First-principles data

Task: estimate the PBEsol ΔSCF on r2SCAN+rVV10 geometries result for an O atom (bonded to C, and to Zn of the surface; accepting an H bond from O) of intact adsorbed hexafluoroacetylacetone (enol) on clean a-InGaZnO4 slab (at a coverage of 0.86/nm²) (remark: not checked against measurements; one small patch, and a learned potential made the glass; at best metastable, as a reacted form is lower; a bond of the surface opens).
Answer: core-level O 1s binding-energy shift (relative to O bonded to C in gaseous Hhfac) -0.93 eV